Calculated properties

According to r2SCAN+rVV10, (dimethylamino)trimethylsilane (DMATMS) adsorbed on the bare GaP(110) surface (molecular adsorption, coverage 0.80 nm⁻²) has a length of the shortest adsorbate-to-surface N-Ga bond of 2.16 Å, a largest-magnitude change in Si-N bond length on adsorption (signed) of 0.104 Å, a largest-magnitude change in C-N bond length on adsorption (signed) of 0.038 Å and a largest-magnitude change in Si-C bond length on adsorption (signed) of -0.014 Å.